DFT results

## CaAl2O(BO3)2 [R-3c, No. 167]
r²SCAN results
shear modulus: 40 GPa
Young's modulus: 106 GPa